crystal & space group & method & interband ε2 (3 eV) & interband ε2 (5 eV) \\
\hline
monoclinic Ta₃NbW & C2/m, #12 & r²SCAN & 18 & 19 \\